First-principles data

| crystal | system | functional | remark | result |
|---|---|---|---|---|
| GaN(10-10), with one NH2 on each top Ga and one H on each top N | band of the symmetric C-H stretch of CH3 bonded to Si (3 modes per cell) at the reacting site after the step N-H* + SiMe3(NMe2) → N-SiMe3* + HNMe2, 1.0 nm² cell | r2SCAN+rVV10 | the product may have lower forms | lowest harmonic frequency in the band 2997 cm⁻¹; highest harmonic frequency in the band 3023 cm⁻¹ |
| bimolecular oxidative-addition reaction between Ir(CH$_2$CHCH$_2$)(CO)$_2$(g) and CH$_4$(g) producing IrH(CH$_2$CHCH$_2$)(CH$_3$)(CO)$_2$(g) | - | PW6B95-D3(BJ)//ωB97X-D3(BJ) | the same calculation in ωB97M-V missed its lab check on activation energies | ΔH‡(298 K) relative to separated reactants on the singlet surface 143.1 kJ mol⁻¹ |